Calculated properties

* Hf9W4Ni [P63/mmc]: r²SCAN nickel electric field gradient (Vzz) 7.68 ×10²¹ V/m², η of the EFG at Ni 0.00, magnitude of e²qQ/h at the Ni site 30.1 MHz, frequency of the uppermost Ni NQR line 15.0 MHz
* Mg8PtCu2 [C2/m]: r²SCAN copper electric field gradient (Vzz) 1.35 ×10²¹ V/m², η of the EFG at Cu 0.73, magnitude of e²qQ/h at the Cu site 7.21 MHz, frequency of the uppermost Cu NQR line 3.91 MHz
* Sc4Zn [I4/mmm]: r²SCAN zinc electric field gradient (Vzz) -1.04 ×10²¹ V/m², η of the EFG at Zn 0.00, magnitude of e²qQ/h at the Zn site 3.06 MHz, frequency of the uppermost Zn NQR line 0.919 MHz
* TaVRu2 [P4/mmm]: r²SCAN tantalum electric field gradient (Vzz) 0.24 ×10²¹ V/m², η of the EFG at Ta 0.00, magnitude of e²qQ/h at the Ta site 18.7 MHz, frequency of the uppermost Ta NQR line 4.01 MHz, vanadium electric field gradient (Vzz) 1.07 ×10²¹ V/m², η of the EFG at V 0.00
* PtGe4 [P4/nbm]: r²SCAN germanium electric field gradient (Vzz) -3.41 ×10²¹ V/m², η of the EFG at Ge 0.39, magnitude of e²qQ/h at the Ge site 16.2 MHz, frequency of the uppermost Ge NQR line 2.66 MHz
* PuAlSiH [P-6m2]: r²SCAN aluminum electric field gradient (Vzz) 2.44 ×10²¹ V/m², η of the EFG at Al 0.04, magnitude of e²qQ/h at the Al site 8.64 MHz, frequency of the uppermost Al NQR line 2.59 MHz, silicon electric field gradient (Vzz) -0.12 ×10²¹ V/m², η of the EFG at Si 0.46
* YTe (yttrium monotelluride) [P63/mmc]: r2SCAN+rVV10 yttrium electric field gradient (Vzz) -1.79 ×10²¹ V/m², η of the EFG at Y 0.00
* Ra3GaN3 [P63/m]: r2SCAN+rVV10 nitrogen electric field gradient (Vzz) 3.58 ×10²¹ V/m², η of the EFG at N 0.75, magnitude of e²qQ/h at the N site 1.77 MHz, frequency of the uppermost N NQR line 1.66 MHz